Computed values

At the PBEsol on HSE06 geometries level, C on O's site next to F on O's site in monoclinic ZrO2 in P21/c (charge 0, spin 1/2, on the O site with 4 Zr at a mean 2.21 Å and the O site with 3 Zr at a mean 2.09 Å, about C1 symmetry, nucleus: Zr with 5 O at 2.03 to 2.30 Å, 1 C at 2.20 Å and 1 F at 2.35 Å, 2.2 Å from the atom with the most spin) (remark: this charge is never the stable one; the isotropic part is numerically unsure by about 3 MHz; the isotropic part lacks core polarization) shows a ⁹¹Zr Fermi contact term A_iso of -28.1 MHz.